- Ti$_2$InC (R3m, No. 160): hybrid DFT (HSE06) computed band-gap energy 0.00 eV [experiment: Ti2InC (P63/mmc): band gap = 0 eV (a metal, no gap)]
- Al$_2$InP$_2$Sb (P3m1, No. 156), ε$_{biax}$ = +3.6% in the (0001) plane: LAK computed band-gap energy 0.28 eV
- AlBP$_2$ (Pmn2$_1$, No. 31), uniaxial [100] strain of +0.75%: hybrid DFT (HSE06) computed band-gap energy 1.39 eV
- Sr$_3$BaI$_4$Br$_4$ (Pm, No. 6): rev-vdW-DF2 computed band-gap energy 3.50 eV
- Cd$_3$ZnSr$_2$Ge$_2$Si$_2$ (C2, No. 5): hybrid DFT (HSE06) computed band-gap energy 0.00 eV
- Zn2P2Se5S (P1): HSE06+D3 computed band-gap energy 2.43 eV
- SbScSe$_2$Te (Cm, No. 8): HSE06+D3(BJ) computed band-gap energy 0.89 eV
- CdSe (P42/mnm), +1.2% shear strain between [110] and [001]: hybrid DFT (HSE06) computed band-gap energy 1.63 eV [experiment: unstrained CdSe (phase not stated): band gap = 1.74 eV (bulk, direct)]
- Sn$_2$HfS$_6$ (P-3m1, No. 164), with the lattice vectors of HfSn$_2$Se$_6$: rev-vdW-DF2 computed band-gap energy 0.97 eV
- HfBa$_2$O$_4$ (I4/mmm, No. 139), with the lattice vectors of Ba$_2$GeO$_4$: rMGGAC computed band-gap energy 3.85 eV
- Ni$_4$ScSb (F-43m, No. 216): PBEsol+DMFT computed band-gap energy 0.00 eV
- SnRh$_2$Ti (Fmmm, No. 69): MS0 computed band-gap energy 0.00 eV
- HgNiYGe$_2$ (I-4m2, No. 119), ε$_{biax}$ = +1.5% in the (001) plane: HISS computed band-gap energy 0.00 eV
- Bi$_2$Au$_3$Na$_2$Cs (R-3m, No. 166): revM11 (remark: doubtful) computed band-gap energy 4.16 eV
- MgBr2 (P63mc): r2SCANh computed band-gap energy 5.86 eV [experiment: MgBr2 (P-3m1): band gap = 8.2 eV]
- B$_5$N$_4$P (I-4m2, No. 119): AM05 computed band-gap energy 0.37 eV